HfCp2Cl2 adsorbed on α-cristobalite SiO2(101) with 4.9 single silanols per nm², coverage 0.61 per nm², intact
functional: ωB97M-V//r²SCAN+rVV10
remark: the same calculation in r2SCAN+rVV10 missed its lab check
electronic adsorption energy ΔE_ads, exothermic negative: -0.97 eV